Calculated properties

compound & symmetry & case & method & result \\
\hline
Mo5As2P3 & #187 & - & r²SCAN & E_form -0.53 eV atom⁻¹ \\
Sn2S3Se & P-3m1 & - & optPBE-vdW & cell volume per atom 25.2 Å³/atom \\
CuPSe & #31 & - & r²SCAN & N(E) within ~0.2 eV of EF 0.394 states/eV per atom \\
TiS & #194 & -2.4% equibiaxial strain in (10-10), other strain components zero & r²SCAN+rVV10 & ⟨vF⟩ 2.922 10⁵ m/s; E_strain 21.02 meV atom⁻¹; average in-plane normal stress (+ tensile, − compressive) -9.926 GPa \\
HgHfCl6 & #148 & [0001] axis strained uniaxially by +4.5% & r²SCAN+D3(BJ)-ATM & total (electronic + ionic) dielectric constant 20.2 \\
Li2AcBSe3S & Cm & - & SCAN+rVV10 & cell volume per atom 20.8 Å³/atom \\
KNaCdTe2 & #119 & - & vdW-DF3-opt1 & frequency of the lowest Γ-point optical mode (negative values denote imaginary frequencies) 57.71 cm^-1 \\
Li2SrOsO6 & Fm-3m & - & HSE & calculated smallest direct gap 1.935 eV \\